First-principles data

1. InBNAs [No. 156], fixed GaBNAs cell: DFT (LDA) density of states N(E) averaged over approximately E$_F$ ± 0.4 eV 0.272 states/eV per atom
2. YZr$_2$Ni$_3$Al$_3$ [No. 44]: DFT-PBE density of states N(E) averaged over approximately E$_F$ ± 0.4 eV 0.595 states/eV per atom
3. Mo2ZrN3 [P-3m1]: DFT-r2SCAN density of states N(E) averaged over approximately E$_F$ ± 0.4 eV 0.537 states/eV per atom
4. Ru$_2$PS$_2$Br [No. 4], (001) biaxial strain, ε = +1.5%: DFT-PBE (remark: doubtful: the average over energy may be far from the value at the Fermi level itself, and can even change the other way) density of states N(E) averaged over approximately E$_F$ ± 0.4 eV 0.222 states/eV per atom
5. Nb$_3$CN$_2$ [No. 164]: RPBE density of states N(E) averaged over approximately E$_F$ ± 0.4 eV 0.433 states/eV per atom
6. Hf$_3$W$_3$C$_5$ [No. 8]: DFT-PBE density of states N(E) averaged over approximately E$_F$ ± 0.4 eV 0.360 states/eV per atom
7. ordered CuS$_{0.5}$Se$_{0.5}$ [No. 156], +1.5% uniaxial strain parallel to [0001]: PBEsol+SOC density of states N(E) averaged over approximately E$_F$ ± 0.4 eV 0.349 states/eV per atom
8. KCo2Mg9 [P6/mmm]: optB88-vdW density of states N(E) averaged over approximately E$_F$ ± 0.4 eV 0.704 states/eV per atom, largest on-site spin moment 0.000 μ_B
9. ordered Pd$_2$Ge$_{0.5}$Si$_{0.5}$ [No. 59]: WC density of states N(E) averaged over approximately E$_F$ ± 0.4 eV 0.467 states/eV per atom
10. InBiGaAlSb$_4$ [No. 39]: DFT-r2SCAN density of states N(E) averaged over approximately E$_F$ ± 0.4 eV 0.197 states/eV per atom
11. Zr$_3$Co$_8$Al [No. 160]: DFT-PBE density of states N(E) averaged over approximately E$_F$ ± 0.4 eV 1.285 states/eV per atom, electron spin polarization in an energy window around E$_F$ -34.82 %, largest on-site spin moment 0.867 μ_B
12. spinel CuTi$_2$S$_4$, (001) biaxial strain, ε = -2%: DFT-PBE (remark: doubtful) density of states N(E) averaged over approximately E$_F$ ± 0.4 eV 0.471 states/eV per atom
13. Sn3Si3C4Ge2 [P3m1]: DFT-PBE density of states N(E) averaged over approximately E$_F$ ± 0.4 eV 0.141 states/eV per atom
14. orthorhombic ReMo<sub>2</sub>TiS<sub>8</sub> [Imm2], -0.5% uniaxial strain along [100]: PBE+D3(BJ) density of states N(E) averaged over approximately E$_F$ ± 0.4 eV 0.187 states/eV per atom, strain energy 0.337 meV atom⁻¹, uniaxial stress (tension positive) -1.049 GPa
15. NbMo3S8 [P-6m2], +1.5% uniaxial strain along [0001], other dimensions held: GFN1-xTB (tight binding) (remark: doubtful: it relaxed to a cell whose proportions differ from the given one's by over 8%) density of states N(E) averaged over approximately E$_F$ ± 0.4 eV 0.228 states/eV per atom, strain energy 1.005 meV atom⁻¹, uniaxial stress (tension positive) 1.181 GPa
16. PbSi$_2$S [No. 8], at p = 1.5 GPa: r²SCAN+rVV10 density of states N(E) averaged over approximately E$_F$ ± 0.4 eV 0.265 states/eV per atom
17. Co3NiSi8 [Cmmm], at 4 GPa: rSCAN density of states N(E) averaged over approximately E$_F$ ± 0.4 eV 0.255 states/eV per atom
18. HfVO$_4$ [No. 119], nonmagnetic calculation: DFT-PBEsol (remark: doubtful) density of states N(E) averaged over approximately E$_F$ ± 0.4 eV 0.603 states/eV per atom
19. ordered Sb$_2$Se$_{0.5}$S$_{0.5}$ [No. 156]: rev-vdW-DF2 (remark: doubtful) density of states N(E) averaged over approximately E$_F$ ± 0.4 eV 0.458 states/eV per atom
20. Ga$_3$Al$_2$InSb$_6$ [No. 8], -1.6% uniaxial strain parallel to [100]: DFT-PBEsol density of states N(E) averaged over approximately E$_F$ ± 0.4 eV 0.389 states/eV per atom
21. CdMn$_5$Se$_6$ [No. 12], fixed CdMn$_5$Te$_6$ cell: DFT-PBE density of states N(E) averaged over approximately E$_F$ ± 0.4 eV 0.546 states/eV per atom, electron spin polarization in an energy window around E$_F$ 24.14 %, largest on-site spin moment 4.056 μ_B
22. Co$_5$Pt$_3$Pd$_2$ [No. 10], ferromagnetic order: LDA (VWN) density of states N(E) averaged over approximately E$_F$ ± 0.4 eV 1.257 states/eV per atom, electron spin polarization in an energy window around E$_F$ -57.54 %, largest on-site spin moment 1.821 μ_B
23. ZrTiCu2 [Cm], +1% uniaxial strain along [001], other dimensions held: DFT-PBEsol density of states N(E) averaged over approximately E$_F$ ± 0.4 eV 1.107 states/eV per atom, electron spin polarization in an energy window around E$_F$ 0.21 %, largest on-site spin moment 0.213 μ_B, strain energy 0.707 meV atom⁻¹, uniaxial stress (tension positive) 1.724 GPa
24. ScTaC$_2$ [No. 123]: DFT-PBEsol density of states N(E) averaged over approximately E$_F$ ± 0.4 eV 0.186 states/eV per atom, energy relative to the ordered R$\bar{3}$m structure 44.11 meV atom⁻¹